First-principles data

crystal, symmetry, system, theory, remark, result
"bare, unpassivated NiSi(010) (space group No. 62, Pnma setting, b shortest)", -, "surface Ni atom (bonded to H and 4 Si, and to Al of the adsorbate; 0.1 Å above the adsorbate-free surface's top heavy atom) beside reacted AlH3(NMe3) (split into C3H11AlN (on Ni and Si) and H (on Si)), coverage = 0.89/nm2", r2SCAN on r2SCAN+rVV10 geometries, "the thin slab distorts; the surface is metastable, as it has a lower form; other products may be lower", "Bader effective charge of nickel in the ground state -0.65 e; Bader charge on Ni in the core-hole state, including the charge of the hole -0.23 e"
Al3Sc, Pm-3m, "Ni on Al's site at the antiphase boundary on (111), with a shift of 1/2[1-10]", r2SCAN (VASP), -, nickel Bader net charge at the nearest site to the fault plane -1.2 e; d_min(Ni–Al) at the site closest to the fault plane 2.702 Å; distance of the Ni atom from its nominal position when occupying the site nearest the fault plane 0.08 Å; QTAIM charge of Ni at a site remote from the fault -1.1 e; distance from Ni to its nearest Al neighbor in the bulk-like region far from the fault 2.765 Å; distance of the Ni atom from its ideal site in the bulk-like region far from the fault 0.01 Å
one Ni atom on free-standing monolayer 1H-WSe2 with a vacancy of one W and all its six Se neighbours, -, where it lands, r2SCAN+rVV10, -, net Bader charge of Ni -0.07 e; Hirshfeld magnetic moment of Ni 1.16 μB; total magnetisation 2 μB; nearest-neighbour Ni–W distance 2.45 Å
an extra Ni atom in amorphous CaMgSi2O6, -, "charge +3, mean over cells' lowest sites", DFT (r2SCAN), a learned potential made the glass; charge or spin leaves the guest in some cells, net Bader charge of Ni 1.48 e; total magnetisation 2 μB
platinum (Pt), #225, Ni_Pt at the (111) CTB, DFT (r2SCAN), -, "nickel Bader net charge at the nearest site to the fault plane 0.63 e; d_NN(Ni), site closest to fault plane 2.703 Å; QTAIM charge of Ni at a site remote from the fault 0.64 e; Ni nearest-neighbour distance far from the fault plane 2.723 Å; defect relaxation volume away from the fault, in the bulk-like region -3.2 Å³"
bare NiAl(110), -, "Ni atom (in C3NiO3; bonded to 3 C, and to 2 Ni and Al of the surface) of reacted Ni(CO)4 (split into C3NiO3 (on Al and Ni) and CO (on Ni)), coverage 1.08 per nm²", r2SCAN on r2SCAN+rVV10 geometries, other products may be lower, "Bader effective charge of nickel in the ground state 0.03 e; Bader charge on Ni in the core-hole state, including the charge of the hole 0.23 e; adsorbate Bader electron gain in the core-hole state (overstates charge transfer) 0.76"
silicon (Si), #227, "interstitial Ni at the (111) extrinsic stacking fault, in the q = 0 charge state", r2SCAN (VASP), -, "net Bader charge on Ni at the most stable site in or next to the fault -0.3 e; d_min(Ni–Si) at the lowest-energy site in or beside the fault 2.216 Å; QTAIM charge of Ni at a site remote from the fault -0.3 e; distance from Ni to its nearest Si neighbor in the bulk-like region far from the fault 2.290 Å; defect relaxation volume away from the fault, in the bulk-like region 4.2 Å³"
ruthenium (Ru), #194, "Ni replacing Ru at the I_2 fault, (0001) plane,", DFT (r2SCAN), -, "nickel Bader net charge at the nearest site to the fault plane 0.02 e; d_NN(Ni), site closest to fault plane 2.633 Å; QTAIM charge of Ni at a site remote from the fault 0.02 e; Ni nearest-neighbour distance far from the fault plane 2.629 Å; defect relaxation volume away from the fault, in the bulk-like region -2.3 Å³"
dimolybdenum carbide (Mo₂C), #60, "vacancy-mediated Ni diffusion, on the Mo site, paired with a V_Mo, axes a < c < b", DFT (r2SCAN), -, nickel Bader net charge in the minimum-energy state 0.27 e; magnetic moment of Ni in the lowest-energy state 0.0 μB; ground-state relaxation volume -7.9 Å³; minimum Ni-C distance in the ground state 1.98 Å
excess Ni atom in non-crystalline Al₂O₃, -, "q = +1 e, averaged over the simulation cells", DFT (r2SCAN), a learned potential made the glass, Bader net charge q_B of Ni at the initial site of the migration path 0.64 e; initial-state total magnetic moment for migration 1 μB; nearest-neighbor distance of Ni in the initial state of migration 1.94 Å; strain energy of the amorphous host at the initial state of the hop 0.96 eV
one Ni atom on free-standing monolayer h-BN with a six-atom hole (one ring) whose 6 rim atoms each carry one H, -, at its adsorption site, r2SCAN+rVV10, the atom pulls one of the sheet's from its place, net Bader charge of Ni 0.12 e; Hirshfeld magnetic moment of Ni 0.00 μB; total magnetisation 0 μB; nearest-neighbour Ni–H distance 1.43 Å; nearest-neighbour Ni–B distance 1.91 Å; nearest-neighbour Ni–N distance 2.04 Å
zirconium diboride (ZrB₂), #191, "vacancy-mediated Ni diffusion, substitutional on the Zr site, paired with V_Zr", DFT (r2SCAN), -, nickel Bader net charge in the minimum-energy state 0.23 e; magnetic moment of Ni in the lowest-energy state 0.0 μB; ground-state relaxation volume -6.0 Å³; minimum Ni-B distance in the ground state 2.12 Å
interstitial Ni atom in OSG (SiCOH) with two methyl groups per three Si atoms, -, "q = 0 e, averaged over the simulation cells", DFT (r2SCAN), the glass is a bond-switching model, Bader net charge q_B of Ni at the initial site of the migration path 0.20 e; initial-state total magnetic moment for migration 0 μB; nearest-neighbor distance of Ni in the initial state of migration 1.64 Å; strain energy of the amorphous host at the initial state of the hop 4.11 eV
gaseous tetracarbonylnickel (Ni(CO)4), -, "Ni atom (bonded to 4 C), isolated gas-phase molecule", r2SCAN on r2SCAN+rVV10 geometries, -, "Bader effective charge of nickel in the ground state 0.51 e; Bader charge on Ni in the core-hole state, including the charge of the hole 0.61 e"
"1H-TaS₂ monolayer, free-standing, with one top-side S point vacancy and one Ni atom", -, where the adatom comes to rest after approaching the upper face, rev-vdW-DF2, -, net Bader charge of Ni -0.32 e; Hirshfeld magnetic moment of Ni 0.00 μB; total magnetisation 0 μB; nearest-neighbour Ni–Ta distance 2.50 Å
cobalt disilicide (CoSi₂), #225, "vacancy-mediated Ni diffusion, substitutional on the Co site, paired with V_Co", DFT (r2SCAN), -, Bader atomic charge of nickel in the transition-state configuration -1.07 e; Ni magnetic moment at the saddle point 0.0 μB; relaxation volume at the saddle point 3.5 Å³; closest Ni-Si contact in the saddle-point configuration 2.29 Å
diniobium nitride (Nb₂N), #162, Ni interstitial, DFT (r2SCAN), -, Ni Bader charge -1.00 e; local magnetic moment on Ni 0.0 μB; V_rel 10.1 Å³; shortest Ni-Nb interatomic distance 2.33 Å; shortest Ni-N interatomic distance 2.58 Å
"1H-MoS₂ monolayer, free-standing, with one top-side S point vacancy and one Ni atom", -, where the adatom comes to rest after approaching the upper face, r2SCAN+rVV10, -, net Bader charge of Ni 0.01 e; Hirshfeld magnetic moment of Ni 0.00 μB; total magnetisation 0 μB; nearest-neighbour Ni–Mo distance 2.48 Å
"one Ni atom on free-standing monolayer 1H-NbS2 with two S vacancies, one in each face and as close as they can be", -, where it lands, rev-vdW-DF2, -, net Bader charge of Ni -0.46 e; Hirshfeld magnetic moment of Ni 0.00 μB; total magnetisation 0 μB; nearest-neighbour Ni–Nb distance 2.45 Å
"single Ni atom on free-standing graphene with a V_C monovacancy, 6% biaxial tensile strain", -, at its adsorption site, r2SCAN+rVV10, -, net Bader charge of Ni 0.63 e; Hirshfeld magnetic moment of Ni 0.00 μB; total magnetisation 0 μB; nearest-neighbour Ni–C distance 1.83 Å
WN, Pm-3m, Ni on W's site, DFT (r2SCAN), -, Ni Bader charge 0.66 e; local magnetic moment on Ni 0.91 μB; V_rel -2.9 Å³; shortest Ni-N interatomic distance 2.05 Å
dimolybdenum nitride (Mo₂N), #141, Ni at the Mo position, DFT (r2SCAN), -, Ni Bader charge 0.28 e; local magnetic moment on Ni 0.0 μB; V_rel -2.2 Å³; shortest Ni-N interatomic distance 1.99 Å
molybdenum disilicide (MoSi₂), #139, "vacancy-mediated Ni diffusion, substitutional on the Mo site, paired with V_Mo", DFT (r2SCAN), -, nickel Bader net charge in the minimum-energy state -0.22 e; magnetic moment of Ni in the lowest-energy state 0.0 μB; ground-state relaxation volume -5.3 Å³; minimum Ni-Si distance in the ground state 2.42 Å; minimum Ni-Mo distance in the ground state 3.05 Å
tantalum disilicide (TaSi₂), #180, "vacancy-mediated Ni diffusion, substitutional on the Si site, paired with V_Si", DFT (r2SCAN), -, nickel Bader net charge in the minimum-energy state -0.45 e; magnetic moment of Ni in the lowest-energy state 0.0 μB; ground-state relaxation volume -1.2 Å³; minimum Ni-Si distance in the ground state 2.45 Å; minimum Ni-Ta distance in the ground state 2.64 Å